[r2SCAN meta-GGA] (116) ScSn2 surface [I4_1/amd]: work function = 4.06 eV
[r2SCAN meta-GGA] (11-22) Zr5Sn3 surface [P6_3/mcm]: work function = 3.82 eV
[an optimally tuned hybrid (PBE-based, with a spin-orbit correction)] ZnCN2 [I-42d]: theoretical excess of the least direct gap over the band gap, by the optimally tuned hybrid = 0.42 eV
[the study of doping limits (r2SCAN+rVV10, against HSE06's band edges)] ordered Rb0.5K0.5Te [P-62m]: p-type doping limit above the valence-band top = -0.08 eV
[r2SCAN meta-GGA] ordered MgTe0.25S0.75 [Pm-3m]: formation energy = -1.38 eV/atom
[r2SCAN+rVV10] (110) ordered AgGaSe1.5S0.5 surface [C2]: surface energy = 0.52 J/m2
[G0W0@r2SCAN, before the exciton] Ca2Ge3O8 [C2/m]: theoretical band gap by G0W0, before the exciton = 5.86 eV
[r2SCAN meta-GGA] ScTiSn [P4/nmm]: elongation of the equilibrium shape = 1, flatness of the equilibrium shape = 1.492, mean surface energy of the equilibrium shape = 1.11 J/m², formation energy of a 5 nm particle = -0.380 eV per atom, sphericity of the equilibrium shape = 0.87
[r2SCAN meta-GGA] CaNb8O14 [Pbam]: volume = 12.2 Å³/atom
[r2SCAN meta-GGA] Ca3UN4 [I4/mmm]: formation energy = -1.50 eV/atom
[r2SCAN, against HSE06's band edges] Al2SiTe [I-42d], interstitial Fe: defect's donor level, below the conduction-band bottom = 0.51 eV, defect's deepest level, from the nearer band edge = 0.51 eV
[r2SCAN meta-GGA] Co5Ga6 [Immm]: formation energy = -0.18 eV/atom
[r2SCAN meta-GGA] Nd5Ni2Bi [I4/mcm]: density = 7.96 g/cm³, energy above competing phases = 34 meV/atom, states at Fermi level = 0.86 per eV per atom
[r2SCAN meta-GGA] (131) Mn3CoRu2As3 surface [Amm2]: surface energy = 1.14 J/m2
[r2SCAN+rVV10] GaSiSe3 [R-3]: volume = 22.9 Å³/atom
[r2SCAN meta-GGA] AuAl16Ti7O40 [Fmm2] (remark: the magnetic order is undecided): largest atomic moment = 0.31 μB, magnetisation = 0.02 T, lead of parallel spins over the best other order = 0.0 meV per magnetic atom
[r2SCAN meta-GGA] Fe8Si [I4/mmm]: net magnetic moment = 2.29 μB/atom
[r2SCAN+rVV10] (011) Hg8Cd3MoTe12 surface [P1]: surface energy = 0.33 J/m2
[r2SCAN meta-GGA] (111) ScIn2Sn surface [P4/mmm]: surface energy = 0.44 J/m2
[r2SCAN meta-GGA] Y2NiGe [P2_1/m]: net magnetic moment = 0.00 μB/atom
[the study of doping limits (r2SCAN, against HSE06's band edges)] AgZnGaTe3 [I-42d]: p-type doping limit above the valence-band top = 0.10 eV, n-type doping limit below the conduction-band bottom = 0.52 eV, higher doping limit = 0.52 eV
[RPBE] (001) VFe6Ge surface [P4/mmm]: adsorption energy of H by RPBE = -0.36 eV, adsorption energy of CH3 by RPBE = 0.70 eV, adsorption energy of H less that of CH3 by RPBE = -1.06 eV
[RPBE] (103) WGe2 surface [Pnma]: work function = 4.41 eV
[r2SCAN+rVV10] Tl2TiO3 [Pnma]: volume = 18.6 Å³/atom